Q: What does OFR2 give for Zr2NbRh [P4/mmm]?
A: The calculated energy band gap is 0.00 eV.

Q: What does DFT-HSE06 give for a (100) film of W3MoC4 (about 7 Å thick ({11-20} on the underlying hexagonal axes), with Nb for the outermost Mo)?
A: The calculated energy band gap is 0.00 eV.

Q: What does DFT-HSE06 give for the (10-10) surface of ZnRhF6 [R-3] (5.8 Å film)?
A: The calculated energy band gap is 2.26 eV.

Q: What does HISS give for a (101) film of NiCuIn4 (~7 Å slab cut parallel to the {111} planes of the cubic parent structure)?
A: The calculated energy band gap is 0.00 eV.